Simulation summary

bare TiN(100), reaction Ru(tmm)(CO)3 → Ru(tmm)(CO)2* + CO* (Ru(tmm)(CO)3 = tricarbonyl(trimethylenemethane)ruthenium) at a full inhibitor layer of butanethiol (bound by BuSH → C4H9S* + ½ H2; 5.6 per nm²), 1.78 nm² cell; r²SCAN+rVV10 (remark: not checked against measurements; from a constrained structure, not a true saddle; the inhibitors move aside, over an unknown barrier; the reference layer relaxed to a lower form); transition-state energy (relative to the separated reactants) 5.53 eV; shift of the transition-state energy by the inhibitor (inhibited less uninhibited surface, each at its best site) 6.30 eV
GaOF → GaF + O (gas phase); CCSD(T)//ωB97X-D3(BJ) (remark: not checked against measurements); bond dissociation energy at 0 K 2.90 eV
amorphous InGaZnO4, In atom (neighbours O at 2.10, 2.17, 2.19, 2.21, 2.25 and 2.34 Å; nearest metal Ga at 2.97 Å; 4.35 Å from the defect) at an O vacancy (charge +1; the missing O was bonded to 1 Ga and 2 Zn; nearest metals Ga at 1.7 Å, Zn at 2.1 Å, Zn at 2.4 Å, Ga at 3.2 Å and Ga at 3.4 Å); LAK on r²SCAN geometries (remark: not checked against measurements; a learned potential made the glass; it may ionize in a larger cell; the isotropic part lacks core polarization; this form is never the stable one in HSE06); isotropic ¹¹⁵In hyperfine coupling 53.0 MHz; principal ¹¹⁵In hyperfine value (smallest in size) 52.3 MHz; principal ¹¹⁵In hyperfine value (middle in size) 52.6 MHz; principal ¹¹⁵In hyperfine value (largest in size) 54.1 MHz
gas-phase dissociation C2F5CN⁺ (much stretched) → CF3CFCN + F⁺, parent molecule: pentafluoropropionitrile; ωB97M-V//ωB97X-D3(BJ) (remark: not checked against measurements; DFT may falsely share the charge between the ion's pieces); dissociation energy at 0 K 9.70 eV